Q: What does transition-state theory on optB88-vdW//r2SCAN+rVV10 give for methanesulfonic acid adsorbed on amorphous Al2O3 with 7.2 OH/nm² (supercell area of 1.11 nm²) (remark: not checked against measurements; one patch of a glass that a learned potential made; the slab has a lower form)?
A: The molecular desorption activation energy from the local Arrhenius slope at 250 °C is 1.40 eV, the lg(k_des/s⁻¹), molecular desorption, T = 150 °C is 1.9, the lg(k_des/s⁻¹), molecular desorption, T = 250 °C is 5.1, the lg(k_des/s⁻¹), molecular desorption, T = 350 °C is 7.2 and the lg(k_des/s⁻¹), molecular desorption, T = 450 °C is 8.7.

Q: What does PBEsol give for B on N's site in beta-Si3N4 in P63/m (2c (on the threefold axis) N site, neutral, B relaxed off the site)?
A: The shortest B–N distance among the neighbors of B and of its initial site is 1.73 angstrom, the longitudinal spring constant between boron and its nearest nitrogen atom among the neighbors of its relaxed and initial positions is 3.0 eV/Å², the interatomic distance from B to each of its 3 nearest Si among the neighbours of B and of its original site is 1.94 angstrom and the spring constant for stretching between boron and each of the 3 closest silicon atoms adjacent to it or to its initial position is 13.0 eV/Å².

Task: estimate the r2SCAN+rVV10 result for a free-standing ZrO2 slab (parent phase: monoclinic P21/c, orientation: (-101), cation layers: 6) (pristine surface) (remark: not checked against measurements).
Answer: average nearest-neighbour bond length in cation plane 1 counted inwards from the surface (mean of upper and lower faces) 2.044 angstrom, average nearest-neighbour bond length in cation plane 2 counted inwards from the surface (mean of upper and lower faces) 2.138 angstrom and average nearest-neighbour bond length in cation plane 3 counted inwards from the surface (mean of upper and lower faces) 2.163 angstrom

Task: estimate the r2SCAN result for an O atom (bonded to 2 In and 1 Zn; 3.16 Å from the defect) at interstitial H (charge -1; as H on metal; nearest metals Zn at 1.7 Å, In at 1.8 Å, Ga at 3.0 Å, Zn at 3.0 Å and Ga at 3.5 Å) in amorphous InGaZnO4 (cooled at 270 K/ps) (remark: such values missed their lab check; a learned potential made the glass; usually not the lowest form at this charge).
Answer: oxygen-17 quadrupolar coupling C_Q 5.56 MHz and quadrupolar asymmetry 0.80

Q: What does optB88-vdW//r2SCAN+rVV10 give for the reaction [C6H17N2Si]* + CoCp(CO)2 → [C6H17N2Si]Co(C5H5)(CO)* + CO (CoCp(CO)2 = dicarbonyl(cyclopentadienyl)cobalt) at a full inhibitor layer of bis(dimethylamino)dimethylsilane (bound by SiMe2(NMe2)2 → SiC6H17N2* + ½ H2; 1.9 per nm²) on clean Ru(0001) surface (supercell area of 1.57 nm²) (remark: not checked against measurements; its electronic state is in doubt)?
A: The saddle-point energy relative to the isolated reactants is 1.17 eV and the reaction barrier from the adsorbed state is 1.83 eV.

Task: estimate the transition-state theory on optB88-vdW//r2SCAN+rVV10 (no better than guessing on published processes) result for the initial uptake of Hf(NO3)4 with no inhibitor on bare C54-TiSi2(001) versus amorphous SiO2 with 4.1 OH per nm² (precursor at 10 Pa) (remark: r2SCAN+rVV10 missed its lab check on sticking probabilities; first steps on ideal surfaces, not a film's selectivity; one patch of a glass that a learned potential made; the slab has a lower form; this approach missed its lab check on selectivity; uptake on TiSi2(001) may be too high).
Answer: log10 of the uptake rate on TiSi2(001) over that on SiO2 at 250 °C 2.4 and log10 of the uptake rate on TiSi2(001) over that on SiO2 at 350 °C 3.0

Task: estimate the optB88-vdW//r2SCAN+rVV10 result for the reaction O-H* + Ru(tmm)(CO)3 → O-Ru(CO)3(tmm·H)* (Ru(tmm)(CO)3 = tricarbonyl(trimethylenemethane)ruthenium) at a full inhibitor layer of bis(dimethylamino)dimethylsilane (bound by SiMe2(NMe2)2 + H* → SiC4H12N* + C2H7N; 1.7 per nm²), less one molecule per cell, on amorphous HfO2 with 6.7 OH/nm² (supercell area of 1.19 nm²) (remark: not checked against measurements; one patch of a glass that a learned potential made).
Answer: saddle-point energy relative to the isolated reactants 0.52 eV, reaction barrier from the adsorbed state 1.57 eV, increase in TS energy caused by the inhibitor, relative to the uninhibited surface, each at its best site 0.27 eV and energy of the adsorbed products relative to the separated reactants -0.63 eV

Q: What does CCSD(T)//ωB97X-D3(BJ) give for the gas-phase electron-impact dissociative ionization ReO3Br + e⁻ → Br⁺ + ReO3 + 2e⁻ (remark: not checked against measurements; some of this molecule's thresholds have a large triples correction)?
A: The reaction threshold energy from thermochemistry at 0 K is 15.24 eV.

Q: What does rev-vdW-DF2//r2SCAN+rVV10 give for the reaction PH3(g) + Cl* → PH2* + HCl(g) (exchange with a surface group; the two bonds swap partners) at a surface Si atom that is rebonded to a step on Cl-passivated Si(001)-(2×1) with rebonded SB step edges (surface supercell of 4.73 nm²) (remark: not checked against measurements; a higher saddle may lie on the way; the saddle covers only a later part of the step)?
A: The energy barrier measured from the adsorbed state is 0.94 eV, the energy of the transition state above the separated reactants is 0.65 eV and the Ea,rev (from adsorbed products) is 0.09 eV.

Task: estimate the PBE0-D3(BJ) on r2SCAN+rVV10 geometries result for one He atom in amorphous phase of SiO2 (at the minimum-energy site of one simulation cell, centre 3.05 Å from the closest atom of the guest-free glass, closest contact He···O = 3.05 Å) (remark: not checked against measurements; a learned potential made the glass).
Answer: solution energy (relative to the free gas, negative if bound) -0.06 eV

Q: What does PBEsol ΔSCF on r2SCAN+rVV10 geometries give for a P atom (bonded to 3 H, and to Mo of the surface) of intact adsorbed PH3 on Mo(110), with half a layer of O in threefold hollows (2×1) (coverage 0.89 per nm²) (remark: its lab check passed, but had no case like this)?
A: The P 2p3/2 core-electron binding energy (CEBE) from EF on a scale anchored to one measured line is 130.70 eV.

Task: estimate the PBEsol result for the step along [010] on the Al-ended (100) surface of NiAl in Pm-3m (unreconstructed, one layer high, from the vicinal (401) surface with terraces 11.4 Å wide, second lowest-energy edge termination in PBEsol at midway chemical potentials, whose least coordinated atom is Al with 6 neighbours, with 0.5 more Al atoms per period than the crystal and its terraces would have) (remark: the same calculation in r2SCAN+rVV10 missed its lab check; may include a rearrangement that the flat terrace's cell can't make).
Answer: ledge energy per edge period with μ at the mean of its pure-element bounds 541 meV, step energy per unit length at chemical potentials midway between the pure-element limits 188.9 meV/Å, step energy per repeat unit under Ni-rich conditions (Δμ_Ni = 0 relative to elemental Ni) 880 meV and step energy per repeat unit under Al-rich conditions (Δμ_Al = 0 relative to elemental Al) 201 meV

Q: What does DD-r2SCAN give for the point defect Pd(Si) in 4H-SiC (Si(h) site, total magnetization 3 μ_B (q = -1) and 2 μ_B (q = -2)) (remark: such values missed their lab check)?
A: The photoluminescence linewidth at 0 K for recombination of a conduction-band electron with the defect in charge state -1 is 0.34 eV and the PL band width W(0 K) for hole capture by the -2 state is 0.34 eV.

Task: estimate the r2SCAN+rVV10 result for one He atom in fluorosilicate glass (SiOF) with 7% F (modelled as Si36F8O68) (at one cell's lowest site, centred 2.91 Å from the nearest atom of the undisturbed glass, closest contact He to O 2.92 Å, at rest) (remark: the glass is a bond-switching model).
Answer: He Bader charge -0.01 e, maximum displacement d_max of any glass atom 0.01 angstrom and glass strain energy 0.00 eV

Task: estimate the r2SCAN with HSE06 band edges result for the point defect As(N) in sinoite (Si2ON2) (remark: an unsure finite-size correction; the host's gap may be too narrow).
Answer: (2+/+) charge transition level above the VBM 0.47 eV and (2+/+) charge transition level below the CBM 6.15 eV

Task: estimate the RPBE result for the Σ9 (221) twin boundary in B20 CoSi (remark: not checked against measurements).
Answer: work of separation, W_sep 3.16 J/m2